Calculated properties

formula, system, method, remark, result
amorphous In-Ga-O with In:Ga = 1:5, "O atom (bonded to 2 In and 1 Ga; 2.88 Å from the defect) at an O vacancy with one H 2.8 Å away (charge -1; as H on metal; the missing O was bonded to 3 Ga; the metals nearest to the vacant site are Ga at 1.5 Å, Ga at 1.7 Å, Ga at 2.2 Å, Ga at 3.2 Å and Ga at 3.3 Å)", LAK on r²SCAN geometries, "such values missed their lab check; a learned potential made the glass; metals trap two of the electrons, and in HSE06 such forms are almost never as stable as charge +1", quadrupole coupling C_Q of ¹⁷O 5.75 MHz
amorphous In-Ga-O with In:Ga = 1:2, "O atom (bonded to 3 Ga; 3.18 Å from the defect) at interstitial H (charge -1; as H on metal; nearest metals Ga at 1.5 Å, Ga at 2.5 Å, Ga at 3.0 Å, Ga at 3.1 Å and Ga at 3.3 Å)", HSE06 on r²SCAN geometries, such values missed their lab check; a learned potential made the glass; usually not the lowest form at this charge, quadrupole coupling C_Q of ¹⁷O 5.78 MHz
amorphous In-Ga oxide (In:Ga = 2:1), "O atom (bonded to 2 In and 1 Ga at 1.86 to 2.28 Å), defect-free, quenched sample 5", r²SCAN with semicore states, such values missed their lab check; a learned potential made the glass, quadrupole coupling C_Q of ¹⁷O 4.62 MHz
amorphous Ga2O3, "O atom (bonded to 3 Ga at 1.85 to 1.91 Å), defect-free, quenched sample 8", r²SCAN with semicore states, such values missed their lab check; a learned potential made the glass, quadrupole coupling C_Q of ¹⁷O 4.77 MHz
amorphous Ga-Zn oxide (Ga:Zn = 1:2), "O atom (bonded to 1 Ga and 3 Zn; 3.45 Å from the defect) at interstitial H (charge +1; as a hydroxyl; nearest metals Zn at 2.2 Å, Ga at 2.5 Å, Zn at 2.5 Å, Zn at 2.9 Å and Ga at 3.0 Å)", HSE06 on r²SCAN geometries, such values missed their lab check; a learned potential made the glass, quadrupole coupling C_Q of ¹⁷O -2.75 MHz
amorphous In-Ga-Zn-O (In:Ga:Zn = 1:1:4), "O atom (bonded to 4 Zn; 2.99 Å from the defect) at an O vacancy (charge +2; the missing O was bonded to 1 In, 1 Ga and 2 Zn; nearest metals Zn at 2.6 Å, In at 2.6 Å, Ga at 2.7 Å, Zn at 2.8 Å and Ga at 3.2 Å)", r2SCAN, such values missed their lab check; a learned potential made the glass, quadrupole coupling C_Q of ¹⁷O 1.91 MHz; field-gradient asymmetry η 0.41
amorphous In-Ga-O with In:Ga = 1:1, "O atom (neighbours Ga at 1.87 Å (which has 5 O), Ga at 2.11 Å (3 O), In at 2.23 Å (6 O), In at 2.30 Å (5 O); 2.84 Å from the defect) at an O vacancy holding one H (charge -1; as H on metal; the missing O was bonded to 3 In and 1 Ga; nearest metals Ga at 1.9 Å, In at 2.4 Å, In at 2.6 Å, In at 2.7 Å and In at 3.1 Å)", r2SCAN, "such values missed their lab check; a learned potential made the glass; it may ionize in a larger cell; metals trap two of the electrons, and in HSE06 such forms are almost never as stable as charge +1; includes a lasting rearrangement of the glass", quadrupole coupling C_Q of ¹⁷O 2.19 MHz; field-gradient asymmetry η 0.63
non-crystalline InGaZnO4 formed by cooling at 270 kelvin per picosecond, "O atom (bonded to 1 In, 1 Ga and 1 Zn; 3.92 Å from the defect) at an O vacancy with one H 4.0 Å away (charge -1; as H on metal; the missing O was bonded to 2 In and 1 Ga; the metals nearest to the vacant site are Zn at 1.7 Å, In at 2.0 Å, In at 2.5 Å, Zn at 3.0 Å and Ga at 3.5 Å)", r2SCAN, "such values missed their lab check; a learned potential made the glass; it may ionize in a larger cell; metals trap two of the electrons, and in HSE06 such forms are almost never as stable as charge +1", quadrupole coupling C_Q of ¹⁷O 4.20 MHz; field-gradient asymmetry η 0.37
amorphous In-Zn-O with In:Zn = 5:1, "O atom (bonded to 2 In and 1 Zn; to 2 In and 2 Zn without the defect; 3.56 Å from the defect) at interstitial H (charge +1; as a hydroxyl; nearest metals In at 2.6 Å, In at 2.6 Å, In at 2.6 Å, In at 2.8 Å and In at 3.4 Å)", LAK on r²SCAN geometries, "such values missed their lab check; a learned potential made the glass; the sign means little, as η is near 1", quadrupole coupling C_Q of ¹⁷O -1.01 MHz
amorphous Ga-Zn-O with Ga:Zn = 1:5, "O atom (bonded to 4 Zn; 3.47 Å from the defect) at interstitial H (charge -1; as H on metal; nearest metals Zn at 1.7 Å, Zn at 1.7 Å, Ga at 2.9 Å, Zn at 3.2 Å and Zn at 3.2 Å)", r2SCAN, such values missed their lab check; a learned potential made the glass; usually not the lowest form at this charge, quadrupole coupling C_Q of ¹⁷O -1.75 MHz; field-gradient asymmetry η 0.51
amorphous Ga-Zn-O with Ga:Zn = 5:1, "O atom (bonded to 3 Ga; 2.65 Å from the defect) at an O vacancy (charge 0; the missing O was bonded to 3 Ga; nearest metals Ga at 1.3 Å, Ga at 1.4 Å, Ga at 3.0 Å, Ga at 3.2 Å and Ga at 3.5 Å)", LAK on r²SCAN geometries, such values missed their lab check; a learned potential made the glass; includes a lasting rearrangement of the glass, quadrupole coupling C_Q of ¹⁷O 4.58 MHz
amorphous In-Ga-Zn-O (In:Ga:Zn = 4:1:1), "O atom (bonded to 2 Ga and 1 Zn; 4.00 Å from the defect) at an O vacancy (charge +2; the missing O was bonded to 2 In, 1 Ga and 1 Zn; nearest metals Zn at 2.2 Å, Ga at 2.3 Å, In at 2.5 Å, In at 2.5 Å and Ga at 3.2 Å)", LAK on r²SCAN geometries, such values missed their lab check; a learned potential made the glass; includes a lasting rearrangement of the glass, quadrupole coupling C_Q of ¹⁷O 4.62 MHz
amorphous Ga-Zn-O with Ga:Zn = 2:1, "O atom (bonded to 1 Ga and 2 Zn at 1.80 to 1.97 Å), quenched structure 3, no defects", r²SCAN with semicore states, such values missed their lab check; a learned potential made the glass, quadrupole coupling C_Q of ¹⁷O 5.72 MHz
amorphous In-Ga-O with In:Ga = 3:1, "O atom (bonded to 4 In; 3.11 Å from the defect) at interstitial H (charge +1; as a hydroxyl; nearest metals In at 2.4 Å, In at 2.6 Å, In at 2.6 Å, In at 2.8 Å and In at 2.9 Å)", r2SCAN, such values missed their lab check; a learned potential made the glass, quadrupole coupling C_Q of ¹⁷O 1.78 MHz; field-gradient asymmetry η 0.44
amorphous In-Ga-Zn oxide (In:Ga:Zn = 2:1:3), "O atom (bonded to 1 In, 1 Ga and 2 Zn; 2.76 Å from the defect) at interstitial H (charge -1; as H on metal; nearest metals Zn at 1.6 Å, In at 1.9 Å, Zn at 2.4 Å, Zn at 2.5 Å and Ga at 2.9 Å)", HSE06 on r²SCAN geometries, such values missed their lab check; a learned potential made the glass; usually not the lowest form at this charge, quadrupole coupling C_Q of ¹⁷O -3.32 MHz
amorphous In-Zn-O with In:Zn = 2:1, "O atom (bonded to 3 In and 1 Zn; 3.33 Å from the defect) at an O vacancy holding one H (charge +1; as H on metal; the missing O was bonded to 3 In; nearest metals In at 2.1 Å, In at 2.2 Å, In at 2.5 Å, Zn at 3.1 Å and Zn at 3.1 Å)", HSE06 on r²SCAN geometries, such values missed their lab check; a learned potential made the glass, quadrupole coupling C_Q of ¹⁷O 3.33 MHz
amorphous Ga-Zn oxide (Ga:Zn = 1:1), "O atom (bonded to 3 Ga and 1 Zn; 2.93 Å from the defect) at an O vacancy holding one H (charge +1; as H on metal; the missing O was bonded to 2 Ga and 1 Zn; nearest metals Ga at 1.8 Å, Ga at 2.7 Å, Zn at 3.0 Å, Zn at 3.5 Å and Ga at 3.6 Å)", LAK on r²SCAN geometries, such values missed their lab check; a learned potential made the glass, quadrupole coupling C_Q of ¹⁷O 3.16 MHz
amorphous In-Ga-Zn oxide (In:Ga:Zn = 2:3:1), "O atom (bonded to 2 In, 1 Ga and 1 Zn; 3.45 Å from the defect) at an O vacancy holding one H (charge +1; as H on metal; the missing O was bonded to 2 In and 2 Ga; nearest metals In at 2.1 Å, Ga at 2.2 Å, Ga at 2.4 Å, In at 2.5 Å and Zn at 2.9 Å)", r2SCAN, such values missed their lab check; a learned potential made the glass, quadrupole coupling C_Q of ¹⁷O -2.26 MHz; field-gradient asymmetry η 0.80
amorphous In-Ga-Zn oxide (In:Ga:Zn = 3:2:1), "O atom (bonded to 3 In and 1 Zn at 1.96 to 2.25 Å), defect-free, quenched sample 6", LAK on r²SCAN geometries, such values missed their lab check; a learned potential made the glass, quadrupole coupling C_Q of ¹⁷O 2.58 MHz
amorphous In-Ga-Zn-O (In:Ga:Zn = 1:3:6), "O atom (bonded to 4 Zn at 1.92 to 2.32 Å), quenched structure 8, no defects", r²SCAN with semicore states, such values missed their lab check; a learned potential made the glass, quadrupole coupling C_Q of ¹⁷O 2.39 MHz
amorphous In-Zn-O with In:Zn = 1:5, "O atom (bonded to 4 Zn; 2.73 Å from the defect) at interstitial H (charge -1; as H on metal; nearest metals Zn at 1.7 Å, Zn at 1.7 Å, Zn at 2.1 Å, Zn at 2.6 Å and In at 3.1 Å)", HSE06 on r²SCAN geometries, "such values missed their lab check; a learned potential made the glass; usually not the lowest form at this charge; the sign means little, as η is near 1", quadrupole coupling C_Q of ¹⁷O 1.05 MHz
amorphous In-Ga-Zn oxide (In:Ga:Zn = 1:2:1), "O atom (bonded to 2 Ga and 1 Zn; 3.37 Å from the defect) at an O vacancy holding one H (charge -1; as H on metal; the missing O was bonded to 2 Ga and 1 Zn; nearest metals Ga at 1.4 Å, Ga at 2.1 Å, Zn at 2.6 Å, Ga at 2.9 Å and Ga at 3.1 Å)", HSE06 on r²SCAN geometries, "such values missed their lab check; a learned potential made the glass; it may ionize in a larger cell; metals trap two of the electrons, and in HSE06 such forms are almost never as stable as charge +1", quadrupole coupling C_Q of ¹⁷O 5.75 MHz
amorphous In-Ga-Zn-O (In:Ga:Zn = 1:4:1), "O atom (bonded to 2 In, 1 Ga and 1 Zn; 3.67 Å from the defect) at interstitial H (charge -1; as a hydroxyl; nearest metals Zn at 2.7 Å, In at 2.7 Å, In at 3.1 Å, Zn at 3.2 Å and Ga at 3.3 Å)", LAK on r²SCAN geometries, "such values missed their lab check; a learned potential made the glass; metals trap two of the electrons, and in HSE06 such forms are almost never as stable as charge +1", quadrupole coupling C_Q of ¹⁷O -2.92 MHz